Calculated properties

According to LAK, PtAg4 intermetallic (space group R-3m) has a DOS within ~0.4 eV of EF of 0.289 states/eV per atom. According to BLYP, AgAuY2O4 (space group P-6m2) (remark: doubtful: it includes the strain energy of another functional's geometry) has an E_f of -2.42 eV per atom. According to GLLB-SC, AlGaN2 (space group P-6m2) (1 + 1 superlattice) has a directionally averaged hole effective mass (harmonic mean) of 0.604 m_0. According to SevenNet-0 (machine-learned potential), YScIn intermetallic (space group P3m1) (4 + 4 superlattice) has a cell volume per atom of 26.0 Å³ per atom.